Q: What does r2SCAN+rVV10 give for monoclinic La₅SbTe₅ (C2/m)?
A: The resistivity times mean free path along worst axis is 42.0 ×10⁻¹⁶ Ω m².

Task: estimate the r2SCAN result for orthorhombic CrTi₈Sb₂ (Immm).
Answer: resistivity times mean free path along worst axis 38.4 ×10⁻¹⁶ Ω m²

Task: estimate the r2SCAN+rVV10 result for orthorhombic La₃SeS₂ (Immm).
Answer: resistivity times mean free path along worst axis 14.1 ×10⁻¹⁶ Ω m²

Task: estimate the r2SCAN result for CaIn6Sn5 (Immm).
Answer: resistivity times mean free path along worst axis 16.1 ×10⁻¹⁶ Ω m²

Task: estimate the r2SCAN result for orthorhombic PdLa₄Si₃ (Pmm2).
Answer: resistivity times mean free path along worst axis 63.4 ×10⁻¹⁶ Ω m² and spin polarisation of current 25 %

Q: What does r2SCAN give for orthorhombic Au₇Sb₃ (Immm)?
A: The resistivity times mean free path along worst axis is 16.6 ×10⁻¹⁶ Ω m².

Task: estimate the r2SCAN result for tetragonal YB₂C (P4₂/mbc).
Answer: resistivity times mean free path along worst axis 64.6 ×10⁻¹⁶ Ω m²

Task: estimate the r2SCAN result for rhombohedral Sn₂Ir₃Zr₂ (R3m).
Answer: resistivity times mean free path along worst axis 34.6 ×10⁻¹⁶ Ω m² and spin polarisation of current 98 %

Q: What does r2SCAN give for Pd9InSn2 (P4/mmm)?
A: The resistivity times mean free path along worst axis is 17.5 ×10⁻¹⁶ Ω m².

Task: estimate the r2SCAN result for tetragonal Ga₄AuPd₃Ca₂ (P4̄m2).
Answer: resistivity times mean free path along worst axis 20.6 ×10⁻¹⁶ Ω m²

Q: What does r2SCAN give for orthorhombic SnAlPd₄ (Pnma)?
A: The resistivity times mean free path along worst axis is 18.3 ×10⁻¹⁶ Ω m².

Task: estimate the r2SCAN result for hexagonal PdY₂Si₃ (P6/mmm).
Answer: resistivity times mean free path along worst axis 23.1 ×10⁻¹⁶ Ω m²

Task: estimate the r2SCAN result for monoclinic Sn₅Pd₄Mg (C2/m).
Answer: resistivity times mean free path along worst axis 18.1 ×10⁻¹⁶ Ω m²

Q: What does r2SCAN give for Ca4Pt2In5 (P2/m)?
A: The resistivity times mean free path along worst axis is 21.2 ×10⁻¹⁶ Ω m².

Q: What does r2SCAN give for rhombohedral Ga₂Nb₂Ti₃ (R3̄m)?
A: The resistivity times mean free path along worst axis is 17.2 ×10⁻¹⁶ Ω m².

Task: estimate the r2SCAN result for tetragonal Sn₃Pt₄NiCa₂ (P4̄m2).
Answer: resistivity times mean free path along worst axis 34.6 ×10⁻¹⁶ Ω m²

Task: estimate the r2SCAN+rVV10 result for tetragonal BiHgSb (I4mm).
Answer: resistivity times mean free path along worst axis 24.8 ×10⁻¹⁶ Ω m²

Q: What does r2SCAN give for monoclinic Al₄Ga₂Ag₅ (C2/m)?
A: The resistivity times mean free path along worst axis is 19.2 ×10⁻¹⁶ Ω m².

Q: What does r2SCAN give for orthorhombic ordered SrAu₃Ge₀.₅Si₀.₅ (Pmmn)?
A: The resistivity times mean free path along worst axis is 22.6 ×10⁻¹⁶ Ω m².

Task: estimate the r2SCAN result for tetragonal RuMg₂Sc (P4mm).
Answer: resistivity times mean free path along worst axis 15.9 ×10⁻¹⁶ Ω m²

Task: estimate the r2SCAN result for ScMg2Ag (Cmcm).
Answer: resistivity times mean free path along worst axis 16.4 ×10⁻¹⁶ Ω m²

Task: estimate the r2SCAN result for AgPdSnSe4 (Imma).
Answer: resistivity times mean free path along worst axis 41.3 ×10⁻¹⁶ Ω m²

Q: What does r2SCAN give for orthorhombic CuNi₄La (Cmmm)?
A: The resistivity times mean free path along worst axis is 19.0 ×10⁻¹⁶ Ω m² and the spin polarisation of current is 12 %.

Q: What does r2SCAN give for monoclinic Cr₃W₂B₄ (P2₁/c)?
A: The resistivity times mean free path along worst axis is 20.4 ×10⁻¹⁶ Ω m².

Task: estimate the r2SCAN result for tetragonal Cu₃AsO₄ (I4̄2m).
Answer: resistivity times mean free path along worst axis 125 ×10⁻¹⁶ Ω m²

Task: estimate the r2SCAN result for hexagonal AlSc₂ (P6₃/mmc).
Answer: resistivity times mean free path along worst axis 20.1 ×10⁻¹⁶ Ω m² and spin polarisation of current 22 %

Task: estimate the r2SCAN result for tetragonal AuTa₂Ti (P4mm).
Answer: resistivity times mean free path along worst axis 12.5 ×10⁻¹⁶ Ω m²

Q: What does r2SCAN give for orthorhombic Al₂Sr₃Ge₂ (Immm)?
A: The resistivity times mean free path along worst axis is 462 ×10⁻¹⁶ Ω m².

Q: What does r2SCAN give for orthorhombic Sn₂AuAg₅ (Pbam)?
A: The resistivity times mean free path along worst axis is 11.9 ×10⁻¹⁶ Ω m².

Task: estimate the r2SCAN result for orthorhombic CoLa₂N₃ (Immm).
Answer: resistivity times mean free path along worst axis 273 ×10⁻¹⁶ Ω m² and spin polarisation of current -48 %

Task: estimate the r2SCAN result for tetragonal Zn₂Pd₉Y (P4/mmm).
Answer: resistivity times mean free path along worst axis 16.5 ×10⁻¹⁶ Ω m²

Task: estimate the r2SCAN result for monoclinic BiSc₄Sb₂Se (P2/m).
Answer: resistivity times mean free path along worst axis 26.3 ×10⁻¹⁶ Ω m²